DFT results

CsBeBrCl2 (space group Cc), uniaxial strain ε = +1.2% along [100] / r2SCAN / volume: 32 Å³/atom
CuInTe2 (space group R3m) / LDA (remark: doubtful: it includes the strain energy of another functional's geometry) / formation energy: -0.2 eV/atom; vs lab value: CuInTe2 (I-42d): formation enthalpy -107.1 kJ/mol